a-InGaZnO4 at a low density of 4.75 g/cm³, O atom (bonded to 2 In and 1 Ga; 2.34 Å from the defect) at interstitial H (charge +1; as a hydroxyl; nearest metals In at 2.5 Å, In at 2.6 Å, In at 2.7 Å, Zn at 2.9 Å and Ga at 3.2 Å)
functional: LAK on r²SCAN geometries
remark: such values missed their lab check; a learned potential made the glass
quadrupole coupling C_Q of ¹⁷O: 4.42 MHz